NaPa3O8 [R-3m] | optB86b-vdW | formation energy: -3.51 eV/atom
In$_2$CdNa [R-3m, #166] | r²SCAN+rVV10 | width of the hyperbolic range of photon energy: 0.00 eV | chroma C*: 0.00 | lightness L*: 94 | redness a*: 0.00 | yellowness b*: 0.00 | least plasma energy over polarisations: 6.62 eV
NaSi$_2$P$_5$ [Cm, #8] | r²SCAN+rVV10 | calculated band gap: 0.00 eV
IrRhLu$_2$ [P4/mmm, #123] | r2SCAN | density: 14.44 g/cm³ | energy above competing phases: 17 meV/atom | states at Fermi level: 0.31 per eV per atom
HfNa$_2$F$_6$ [P-31m, #162], gap: own, wavelength: 589, thickness: 500 | r²SCAN with independent particles and r²SCAN's gap | electronic permittivity by independent particles: 2.13
BeThBH [P3m1, #156] | r2SCAN | net magnetic moment: 0.00 μB/atom
Cu$_2$PrLa [Fm-3m, #225] | a learned potential, harmonic, on a structure that the potential relaxed and DFT didn't | lowest optical phonon at Γ (negative if imaginary) by a learned potential: 75 cm⁻¹ | highest phonon at Γ without the LO shift by a learned potential: 124 cm⁻¹ | lowest phonon among the waves that double the cell (negative if imaginary) by a learned potential: -19 cm⁻¹ | most imaginary phonon (negative, or 0 if there is none) by a learned potential: -19 cm⁻¹ | top of the phonon spectrum by a learned potential: 124 cm⁻¹
AlAgLa [I4$_1$md, #109] | PBE | formation energy: -0.34 eV/atom
MgF$_2$ [Pa-3, #205] | HSE06 | calculated least direct gap: 9.32 eV | density: 3.41 g/cm³ | energy above competing phases: 69 meV/atom; vs experiment: MgF2 (P42/mnm): optical gap = 11.8 eV (single crystal); MgF2 (sellaite, rutile type, P42/mnm): density = 3.177 g/cm³ (291 K, X-ray diffraction)
TaO$_4$Cl [P2$_1$, #4] | r²SCAN+rVV10 | formation energy: -1.65 eV/atom
ThPCl [P4/nmm] | r²SCAN+rVV10 | net magnetic moment: 0.00 μB/atom
Ti2ZnN [P63/mmc] | r2SCAN | density: 5.55 g/cm³ | energy above competing phases: 37 meV/atom | states at Fermi level: 0.49 per eV per atom